## O-deficient site (V_O) with added Cl close to the a-HfO$_{2}$/a-SiO$_{2}$ interface, 2.7 Å into the amorphous HfO2 from interface 1
r2SCAN meta-GGA results
remark: one site in one model; the glass itself may hold the carrier; the same calculation in HSE06 missed its lab check
thermodynamic charge-state transition energy (+1/0) measured from the valence band top of amorphous HfO$_{2}$: 3.68 eV
thermodynamic charge-state transition energy (0/-1) measured from the valence band top of amorphous HfO$_{2}$: 4.06 eV
thermodynamic charge-state transition energy (-1/-3) measured from the valence band top of amorphous HfO$_{2}$: 4.23 eV

## an O vacancy near the interface of amorphous HfO2 on amorphous Al2O3, 3.0 Å into the amorphous HfO2 from interface 1, at a site bonded to 3 Hf
HSE06 hybrid DFT results
remark: one site in one model; a metastable level; not converged with the cell's size; a lower structure may be missing; this method missed its lab check
thermodynamic charge-state transition energy (+2/+1) measured from the valence band top of amorphous HfO$_{2}$: 4.18 eV
CTL (+2/+1) depth below the a-HfO$_{2}$ CBM: 1.38 eV
thermodynamic charge-state transition energy (+2/+1) measured from the valence band top of amorphous Al$_{2}$O$_{3}$: 4.34 eV
CTL (+2/+1) depth below the a-Al$_{2}$O$_{3}$ CBM: 1.10 eV